crystal; symmetry; case; method; result
monoclinic TiNiLa2O6; P2_1/c; -; r²SCAN; energy of formation -3.21 eV per atom
orthorhombic IrSiTe; Fdd2; -; r²SCAN+rVV10; energy of formation -0.49 eV per atom
monoclinic CoFeSi2; P2_1; (021) face; r²SCAN; surface energy 2.23 J/m²
U3Hf5C8; C2/m; (001) surface; r²SCAN; surface energy 1.03 J/m²